Simulation summary

Task: estimate the r²SCAN+U result for GdTiMoO6 (#14).
Answer: lowest optical vibration at Γ 65 cm⁻¹

Q: What does hybrid DFT (HSE06) give for BiAsO3 (#14)?
A: The volume is 16.3 Å³/atom.